Calculated properties

With PET-OMAD-S (machine-learned potential), we obtain for orthorhombic Pb3SeTe2 (Immm, no. 71) a volume per atom of 31.8 Å³ per atom.
With SCAN+rVV10, we obtain for rhombohedral Hf6GaN (R-3, no. 148) a near-Fermi-level density of states (DOS, window half-width ≈ 0.2 eV) of 0.720 states/eV per atom.
With DFT-PBEsol, we obtain for YPd5Se (P4/mmm) (+1.5% uniaxial strain along [001]) a near-Fermi-level density of states (DOS, window half-width ≈ 0.2 eV) of 0.447 states/eV per atom, an E_strained − E_unstrained of 0.822 meV/atom and an axial stress under uniaxial loading (tensile positive) of 1.293 GPa.
Calculations on rhombohedral YRhH6 (R-3m, no. 166) (-3% [0001] uniaxial strain) with PBEsol+DMFT yield a largest long-lived d-shell local moment in the paramagnetic state of 0.000 μ_B and a largest unscreened (instantaneous) d-shell local moment of 1.123 μ_B.
Calculations on HgIn4Sb4Se (R3m) with DFT-r2SCAN yield a unit-cell parameter a of 4.611 angstrom, a lattice constant c of 55.84 angstrom, a density of 5.940 g/cm^3, an average nearest-neighbour interatomic distance of 2.769 angstrom, a d_min(Se–first shell) of 2.617 angstrom and a maximum distance from Se to its first-shell neighbors of 2.825 angstrom.
Calculations on Ru4Rh3Co (Pm) with BEEF-vdW yield a near-Fermi-level density of states (DOS, window half-width ≈ 0.2 eV) of 1.119 states/eV per atom, a degree of spin polarisation around EF of 5.62 % and a largest atomic spin magnetic moment of 1.527 μ_B.
Calculations on cubic LiIn7 (Fm-3m, no. 225) with AM05 (remark: doubtful: it includes the strain energy of another functional's geometry) yield a ΔEf of -0.07 eV per atom.
With DFT-r2SCAN, we obtain for Ca2HfTi3Ir4 (C222) a near-Fermi-level density of states (DOS, window half-width ≈ 0.2 eV) of 0.743 states/eV per atom.